{"compound": "AlInP2", "space_group": "P-4m2, No. 115", "system": "Ir_In defect", "method": "DFT (r2SCAN)", "remark": "this charge state isn't settled", "QTAIM charge of the Ir atom with the defect in the 0 charge state [e]": -0.17, "QTAIM charge of the Ir atom with the defect in the -1 charge state [e]": -0.22, "QTAIM charge of the Ir atom with the defect in the -2 charge state [e]": -0.29}
{"compound": "Al7BN8", "space_group": "Cm, No. 8", "system": "Ir_Al defect, an ordered alloy, on the 4b site with 4 N neighbours at a mean 1.90 Å", "method": "DFT (r2SCAN)", "QTAIM charge of the Ir atom with the defect in the -4 charge state [e]": -1.28}
{"compound": "yttrium aluminum garnet (Al5O12Y3)", "system": "Ir_Y defect", "method": "DFT (r2SCAN)", "remark": "this charge state isn't settled", "QTAIM charge of the Ir atom with the defect in the 0 charge state [e]": 1.42}